At the r²SCAN+rVV10 level, the etch step F(g) → F (on its neighbour Si), with the surface's Si-Si parted (the first reaction of F• near the Si-Si back bond of (*Si)2SiCl2; once the site has reacted with 1 Cl2) on Si(111) with one Cl on each top Si atom (1.15 nm² cell) (remark: this method missed its lab check on barriers; a barrierless path may exist; an adsorbed atom starts beneath the surface; another bond may react more easily; includes the strain of a crowded layer; its electronic state is in doubt; semilocal DFT tends to lower or remove radicals' barriers; the etchant has already bound at the start; the saddle covers only part of the step; the saddle may be that of another motion) shows a reverse reaction barrier of 1.20 eV.

At the r²SCAN+rVV10 level, the reaction O-Zr(NMe2)3* → O-Zr(NMe2)(NMeCH2)* + HNMe2 (hydrogen transfer between ligands; following O-H* + Zr(NMe2)4 → O-Zr(NMe2)3* + HNMe2; the grafted Zr is bonded to one O and one OH of the surface) on α-cristobalite SiO2(101) with 4.9 Q3 silanols (single Si-OH) per nm² (1.63 nm² cell) (remark: not checked against measurements; a lower path may exist; other bonds change too) shows a backward barrier from the adsorbed products of 1.03 eV.

According to rev-vdW-DF2//r²SCAN+rVV10, the etch step (*Si)2GeF2 + F(g) → (*Si)GeF3 + *Si• (F• breaking the Ge-Si back bond, from the Ge side; once the site has reacted with 1 F2) on Si0.5Ge0.5(100)-(2×1) with one F per dimer atom (at a site where one Ge atom starts bonded to F at 1.72, F at 1.77, Si at 2.39, Si at 2.40 Å, 1.22 nm² cell) (remark: r2SCAN+rVV10 missed its lab check on barriers; a barrierless path may exist; a lower path may exist; one random arrangement of the alloy; semilocal DFT tends to lower or remove radicals' barriers; the etchant has already bound at the start; the path was followed in a higher electronic state; the saddle covers only part of the step; the saddle may be that of another motion) has a reverse reaction barrier of 0.35 eV.

According to HSE06-D3(BJ)//r²SCAN+rVV10 with a ωB97M-V cluster correction, the etch step (*Ge)2(*GeH)GeF + HF(g) + NH3(g) → (*Ge)(*GeH)GeF2 + *GeH + NH3(g) (HF breaking the Ge-Ge back bond, with NH3 as the proton's relay) on H-terminated Ge(100)-(2×1) (one H per dimer atom) (1.28 nm² cell) (remark: r2SCAN+rVV10 missed its lab check on barriers; a higher saddle may lie on the way; the saddle covers only a later part of the step; the saddle covers only part of the step) has a backward barrier from the surface-bound products of 0.82 eV.